First-principles data

formula & space group & theory & electron effective mass [m0] \\
\hline
RbVCl3 & P6_3/mmc, no. 194 & r2SCAN+U+rVV10 & 6.00 \\